DFT results

Q: What does r²SCAN with semicore states give for an O atom (bonded to 3 In at 2.03 to 2.09 Å) in amorphous In-Zn mixed oxide with a molar In-to-Zn ratio of 5:1 (quenched sample no. 1, free of defects) (remark: such values missed their lab check; a learned potential made the glass)?
A: The ¹⁷O C_Q is 5.21 MHz.

Q: What does r²SCAN give for an O atom (bonded to 1 In and 2 Ga; 2.93 Å from the defect) at an O vacancy holding one H (charge -1; as H on metal; the missing O was bonded to 2 In and 1 Zn; nearest metals In at 2.1 Å, In at 2.1 Å, Zn at 2.2 Å, Zn at 2.7 Å and Zn at 3.6 Å) in InGaZnO4 in a low-density amorphous state at 4.75 g/cm³ (remark: such values missed their lab check; a learned potential made the glass; metals trap two of the electrons, and in HSE06 such forms are almost never as stable as charge +1)?
A: The ¹⁷O C_Q is 5.05 MHz and the η_Q is 0.32.

Task: estimate the LAK on r²SCAN geometries result for an O atom (neighbours Ga at 1.97 Å (which has 4 O), Ga at 1.99 Å (4 O), Zn at 2.11 Å (4 O), In at 2.30 Å (6 O); 2.21 Å from the defect) at an O vacancy (charge +2; the missing O was bonded to 1 In, 1 Ga and 1 Zn; nearest metals Ga at 2.1 Å, Zn at 2.1 Å, In at 2.3 Å, In at 3.7 Å and In at 3.8 Å) in amorphous In-Ga-Zn oxide (In:Ga:Zn = 2:1:1) (remark: such values missed their lab check; a learned potential made the glass).
Answer: ¹⁷O C_Q -4.03 MHz and η_Q 0.66

Task: estimate the LAK on r²SCAN geometries result for an O atom (bonded to 3 In; 1.68 Å from the defect) at interstitial H (charge -1; as a hydroxyl; nearest metals Ga at 2.3 Å, In at 2.5 Å, In at 2.8 Å, In at 3.1 Å and In at 3.4 Å) in amorphous In-Ga mixed oxide with a molar In-to-Ga ratio of 1:1 (remark: such values missed their lab check; a learned potential made the glass; metals trap two of the electrons, and in HSE06 such forms are almost never as stable as charge +1; includes a lasting rearrangement of the glass).
Answer: ¹⁷O C_Q 3.07 MHz

Q: What does r²SCAN give for an O atom (bonded to 2 In and 2 Zn; 3.13 Å from the defect) at an O vacancy (charge 0; the missing O was bonded to 1 In and 3 Zn; nearest metals Zn at 1.7 Å, Zn at 1.9 Å, In at 2.2 Å, Zn at 2.4 Å and Zn at 3.1 Å) in amorphous In-Zn mixed oxide with a molar In-to-Zn ratio of 1:3 (remark: such values missed their lab check; a learned potential made the glass; it may ionize in a larger cell; the sign means little, as η is near 1)?
A: The ¹⁷O C_Q is 3.28 MHz and the η_Q is 0.95.

Q: What does r²SCAN with semicore states give for an O atom (bonded to 2 In, 1 Ga and 1 Zn at 1.90 to 2.30 Å) in amorphous phase of In-Ga-Zn-O with 5:1:3 cation stoichiometry (quenched sample no. 3, free of defects) (remark: such values missed their lab check; a learned potential made the glass)?
A: The ¹⁷O C_Q is 2.06 MHz.

Task: estimate the LAK on r²SCAN geometries result for an O atom (bonded to 3 In and 1 Zn; 2.97 Å from the defect) at interstitial H (charge +1; as a hydroxyl; nearest metals Zn at 2.3 Å, Zn at 2.4 Å, Zn at 2.8 Å, In at 2.9 Å and Zn at 2.9 Å) in amorphous phase of In-Ga-Zn-O with 4:2:3 cation stoichiometry (remark: such values missed their lab check; a learned potential made the glass).
Answer: ¹⁷O C_Q 2.71 MHz

Q: What does HSE06 on r²SCAN geometries give for an O atom (bonded to 1 In, 2 Ga and 1 Zn; 2.80 Å from the defect) at an O vacancy holding one H (charge +1; as H on metal; the missing O was bonded to 2 Ga and 1 Zn; nearest metals Ga at 1.8 Å, Zn at 2.1 Å, Ga at 2.3 Å, Zn at 2.9 Å and In at 3.2 Å) in amorphous phase of In-Ga-Zn-O with 2:1:2 cation stoichiometry (remark: such values missed their lab check; a learned potential made the glass)?
A: The ¹⁷O C_Q is 3.24 MHz.

Q: What does HSE06 on r²SCAN geometries give for an O atom (bonded to 3 Ga at 1.84 to 2.25 Å) in Ga2O3 (amorphous) (quenched sample no. 4, free of defects) (remark: such values missed their lab check; a learned potential made the glass)?
A: The ¹⁷O C_Q is 6.19 MHz.

Task: estimate the LAK on r²SCAN geometries result for an O atom (bonded to 2 In and 2 Zn; 2.82 Å from the defect) at an O vacancy holding one H (charge +1; as H on metal; the missing O was bonded to 1 In, 1 Ga and 2 Zn; nearest metals Ga at 1.8 Å, Zn at 2.0 Å, In at 2.1 Å, Zn at 2.7 Å and Zn at 3.0 Å) in amorphous phase of In-Ga-Zn-O with 5:1:6 cation stoichiometry (remark: such values missed their lab check; a learned potential made the glass).
Answer: ¹⁷O C_Q 2.31 MHz

Task: estimate the HSE06 on r²SCAN geometries result for an O atom (bonded to 2 In and 2 Ga; to 1 In and 2 Ga without the defect; 2.63 Å from the defect) at an O vacancy holding one H (charge -1; as H on metal; the missing O was bonded to 1 In and 2 Ga; nearest metals Ga at 1.7 Å, Ga at 1.9 Å, In at 2.0 Å, In at 3.2 Å and Ga at 3.2 Å) in amorphous In-Ga oxide (In:Ga = 3:1) (remark: such values missed their lab check; a learned potential made the glass; it may ionize in a larger cell; metals trap two of the electrons, and in HSE06 such forms are almost never as stable as charge +1).
Answer: ¹⁷O C_Q -2.36 MHz

Task: estimate the r²SCAN result for an O atom (bonded to 1 In, 1 Ga and 1 Zn; 3.18 Å from the defect) at interstitial H (charge -1; as a hydroxyl; nearest metals Ga at 2.5 Å, Zn at 2.8 Å, In at 2.9 Å, Ga at 3.0 Å and Zn at 3.3 Å) in amorphous phase of In-Ga-Zn-O with 1:1:2 cation stoichiometry (remark: such values missed their lab check; a learned potential made the glass; metals trap two of the electrons, and in HSE06 such forms are almost never as stable as charge +1; includes a lasting rearrangement of the glass).
Answer: ¹⁷O C_Q 3.98 MHz and η_Q 0.80